B2GP-PLYP-D3(BJ)//ωB97X-D3(BJ) predicts that the gas-phase dissociative ionization e⁻ + Fe(CO)4(PMe3) → Fe(CO)3(PMe3) + CO⁺ + 2 e⁻ (remark: not checked against measurements; the double hybrid and the other functionals disagree; a ground state's spin is unsure; spin-contaminated) has a thermochemical threshold energy at 0 K of 18.07 eV.

ωB97X-D3(BJ) predicts that the reactant complex of the gas-phase ligand exchange Ti(CH3CH(CH3)O)4 + Al(CH3)3 → Ti(CH3CH(CH3)O)3(CH3) + Al(CH3CH(CH3)O)(CH3)2 (2S+1 = 1) has a Al-O distance (bond that the reaction forms) of 1.91 Å and a Al-O Mayer bond order (bond that the reaction forms) of 0.44.

TASK on r2SCAN geometries gives F-43m BP with [Ge_P] = 2.7×10²¹ cm⁻³ (6.25% of P sites) (periodic neutral impurities, r2SCAN lattice of the undoped host, spin-orbit coupling neglected) (remark: not checked against measurements; the Fermi level is uncertain) a Fermi level below the valence band edge of 0.556 eV and a Fermi level below the conduction band edge of 1.870 eV.

r2SCAN predicts that an In atom (bonded to 5 O and 1 H; to 6 O without the defect; 2.05 Å from the defect) at an O vacancy with one H 2.5 Å away (charge -1; as H on metal; the missing O was bonded to 2 In, 1 Ga and 1 Zn; the metals nearest to the vacant site are In at 1.6 Å, Ga at 1.7 Å, Zn at 2.3 Å, In at 2.6 Å and In at 3.5 Å) in non-crystalline In–Ga–Zn oxide with [In]:[Ga]:[Zn] = 2:3:1 (remark: such values missed their lab check, which had only other elements; a learned potential made the glass; metals trap two of the electrons, and in HSE06 such forms are almost never as stable as charge +1) has a quadrupole coupling C_Q of ¹¹⁵In of -243 MHz and a field-gradient asymmetry η of 0.38.

r2SCAN predicts that the recoil ejection of Mo from the surface of bare β-Mo2N(001) (outward normal impulse on the molybdenum atom, bound to the surface via 2 nitrogen neighbors and recessed 0.43 Å from the highest atom, 1.44 nm² simulation cell at 0 K) (remark: not checked against measurements) has a frozen-atom removal energy (to take neutral Mo far away with every atom frozen) of 7.59 eV.

r2SCAN on HSE06 geometries predicts that a Ga-for-Mg substitution complexed with a Ga-for-Mg substitution in MgO [Fm$\bar{3}$m] (charge +1, spin 1/2, about C2v symmetry, nucleus: Mg with 6 O at 2.05 to 2.13 Å, 4.32 Å from the atom with the most spin, mean of 2 alike) (remark: this charge is never the stable one) has a quadrupole coupling eQVzz/h of ²⁵Mg of -3.07 MHz and a net spin on the atom (in its Voronoi cell) of 0.009 electrons.

r2SCAN on HSE06 geometries predicts that an Y-for-Al substitution complexed with a Ca-for-Al substitution in 2H-AlN (charge +1, spin 1, about Cs symmetry, nucleus: N with 3 Al at 1.90 to 1.95 Å and 1 Ca at 2.21 Å, with the most spin, mean of 2 alike) has a quadrupole coupling eQVzz/h of ¹⁴N of 4.61 MHz and a net spin on the atom (in its Voronoi cell) of 0.693 electrons.

HSE06 gives a Mo-for-Sr substitution in cubic TiSrO$_{3}$ (using elemental reference phases for the atomic chemical potentials) (remark: a hybrid suits this metal reservoir poorly; not checked against measurements) a formation energy with Fermi level in mid gap of 2.49 eV, a most stable charge with Fermi level in mid gap of 4 e, a formation energy with Fermi level at valence band top (charge +4) of -4.17 eV, a formation energy with Fermi level at valence band top (charge +3) of -2.17 eV, a formation energy with Fermi level at valence band top (charge +2) of -0.01 eV and a formation energy with Fermi level at valence band top (charge +1) of 2.80 eV.

r2SCAN+rVV10 gives SiH(NMe2)3 adsorbed on hydroxylated bixbyite In2O3(111), with 3.4 bridging OH per nm² (coverage 0.56 × 10¹⁴ cm⁻², molecular state) (remark: at best metastable, as a reacted form is lower in r2SCAN+rVV10) a net Bader charge on the adsorbate of 0.09 e and a vacuum level shift on adsorption of -0.43 eV.

r2SCAN+rVV10 predicts that the reaction Si-N + CH3OH → Si-OCH3 + H-N of one molecule with one Si-N bond in amorphous SiOCN with 11% H (modelled as Si40O40N18C10H14) (at one 1.72 Å bond picked for a low transition state, with the attacked Si bonded to 1 O and 3 N, and the leaving N to 1 H and 2 Si at angles of 116° and 116° to the bond) (remark: the glass is a bond-switching model; the attacked bond doesn't fully break) has a calculated gap of the cell at Γ (at the transition state) of 4.38 eV and a calculated gap of the cell at Γ (in the product) of 4.33 eV.

r2SCAN predicts that a Si dangling bond (backed by two C and one N) with P in place of the Si near the interface of nitrided SiO2 on 4H-SiC(11-20) (0.7 Å into the 4H-SiC from interface 2) (remark: one site in one model; one charge is only metastable; the same calculation in HSE06 missed its lab check) has a transition level above valence band of 4H-SiC (+2/+1) of -0.54 eV, a transition level above valence band of 4H-SiC (0/-1) of 3.43 eV, a transition level above valence band of 4H-SiC (0/-2) of 3.35 eV and a transition level above valence band of 4H-SiC (-1/-2) of 3.27 eV.

r2SCAN predicts that Nb_i in amorphous Ti$_{37}$Al$_{27}$C$_{36}$ (initially placed in the largest voids and relaxed, averaged over sites) (remark: this method missed its lab check; a learned potential made the glass; an estimate, as the glass settled further at some sites; other atoms move most in some hops; single hops understate the barrier to diffusion) has a solution energy at the easiest hop's saddle (against bulk Nb) of 1.36 eV.